At the DFT-r2SCAN level, a neutral vacancy on the K sublattice (site 1 of 2) in K$_3$ZrNb$_2$O$_9$ (No. 164) (cell size N$_{atoms}$ = 30) shows a density of states within about 0.4 eV of the Fermi energy of 0.469 states/eV per atom.
At the DFT-r2SCAN level, Li substituting for Zn in Y2Co2Zn (P4/mbm) (1 in 6) shows a lattice parameter along the a axis of 7.003 angstrom, a c of 3.945 angstrom, a ⟨d⟩ from the doped site to its 4 NNs of 2.947 angstrom and a relative change in mean atomic volume of 5.972 %.
At the r2SCAN-L level, neutral antisite Ti on the Au sublattice in Ti$_4$AuAg (No. 123) (cell size N$_{atoms}$ = 24) shows a density of states within about 0.4 eV of the Fermi energy of 0.887 states/eV per atom.
At the r2SCAN+rVV10 level, a substitutional Hg impurity at the Al site (site 2 of 2) in Ga$_3$Al$_4$N$_7$ (No. 12) (on 1 of 16 sublattice sites) shows a net spin magnetisation per cell of 1 μB and a maximum spin magnetic moment on a single atom of 0.175 μB.
At the OFR2 level, IrPdGe$_2$ (No. 31) shows a calculated VBM–CBM gap of 0.00 eV.
At the DFT-PBEsol level, TaRu$_2$Fe (No. 225) shows a lattice parameter along the a axis of 6.104 angstrom, a ρ$_{calc}$ of 12.82 g/cm^3, a mean nearest-neighbor separation of 2.643 angstrom and a separation of the closest pair of atoms of 2.643 angstrom.
According to GAM, the (110) surface plane of Sb$_6$S$_2$Te$_7$ (No. 12) (thickness t = 8.2 Å) (remark: doubtful: it includes the strain energy of another functional's geometry) has a γ$_{surf}$ of -0.01 J/m^2.
According to DFT-HSE06, Y4PtCu3 (Pmm2) has a bulk modulus B$_0$ of 73 GPa.
According to r2SCAN+rVV10, a substitutional Sr impurity at the La site in LaVNiP$_2$ (No. 119) (on 1 of 5 sublattice sites) has a density of states within about 0.4 eV of the Fermi energy of 0.429 states/eV per atom, a spin polarization ratio near the Fermi energy of 37.92 %, a net spin magnetisation per cell of 8.902 μB and a maximum spin magnetic moment on a single atom of 1.480 μB.
At the DFT-HSE06 level, neutral antisite As on the In sublattice (site 2 of 3) in In$_3$Ga$_3$AlAs$_7$ (No. 1) (cell size N$_{atoms}$ = 28) shows a calculated largest energy gap near the Fermi level of 0.387 eV and a calculated highest occupied to lowest unoccupied eigenvalue gap of 0.387 eV.
At the DFT-r2SCAN level, a neutral P vacancy in MgBe2P2 (P-3m1) (45-atom cell, from the pure elements) shows a defect formation enthalpy ΔH$_f$ of 4.18 eV.
At the AM05 level, the (11$\bar{2}$0) surface plane of ScInS$_2$ (No. 194) (thickness t = 3.7 Å) shows an E$_{vac}$ − E$_{CBM}$ of 3.32 eV.
At the DFT-r2SCAN level, neutral antisite Si on the Ru sublattice (14-fold site) in WRu$_5$Si$_4$ (No. 123) (cell size N$_{atoms}$ = 40) shows an average outward breathing displacement of the defect's nearest neighbours of 0.029 angstrom and a max. displacement of host atoms of 0.112 angstrom.
According to HSE06+D3, a free-standing 2D crystal of TeSe$_2$ (No. 5) (2-layer) has an ionization potential (IP) of 5.75 eV.
According to DFT-PBEsol, the (0001) surface of Ta2Nb5 (R-3m) (13.3 Å film) has a γ$_{surf}$ of 2.92 J/m^2.
At the DFT (LDA) level, a substitutional Te impurity at the Br site in CsGeBiBr$_6$ (No. 149) (on 1 of 18 sublattice sites) shows a net spin magnetisation per cell of 1 μB and a maximum spin magnetic moment on a single atom of 0.711 μB.
According to r2SCAN+rVV10, Ti$_3$MnO$_8$ (No. 8) has a volume of 11.5 Å³/atom.
At the DFT-HSE06 level, Ir$_4$Sb$_3$AsTe$_4$ (No. 1) shows a mean interatomic distance between antimony and its 4 nearest neighbouring atoms of 2.657 angstrom.
According to DFT-HSE06, KLiCu$_2$Cl$_4$ (No. 23) has a calculated largest energy gap near the Fermi level of 3.706 eV and a calculated highest occupied to lowest unoccupied eigenvalue gap of 3.706 eV.
According to r2SCAN+D3(BJ)-ATM+SOC, LaAg2Al2 (I4/mmm) has a density of states within about 0.4 eV of the Fermi energy of 0.577 states/eV per atom.
At the DFT-PBEsol level, neutral antisite Ag on the Fe sublattice in AgCuFe$_2$O$_4$ (No. 187) (cell size N$_{atoms}$ = 32) (remark: doubtful: it relaxed to a cell whose proportions differ from the given one's by over 8%) shows a density of states within about 0.4 eV of the Fermi energy of 0.652 states/eV per atom, a spin polarization ratio near the Fermi energy of -71.58 %, a net spin magnetisation per cell of 7.569 μB and a maximum spin magnetic moment on a single atom of 1.011 μB.
At the r2SCAN+rVV10+SOC level, Pd substituting for Au in Au12Ge (Im-3) (1 in 24) (remark: doubtful: it includes the strain energy of another functional's geometry) shows a substitution energy of -0.49 eV.
According to DFT-PBEsol, the (100) surface plane of TiTaMo$_4$ (No. 65) (thickness t = 8.9 Å) has an E$_{vac}$ − E$_F$ of 4.55 eV.
According to DFT-PBEsol, a neutral vacancy on the Al sublattice (4-fold site) in nickel aluminum oxide (No. 74) (cell size N$_{atoms}$ = 28) has a net spin magnetisation per cell of 4.999 μB and a maximum spin magnetic moment on a single atom of 0.990 μB.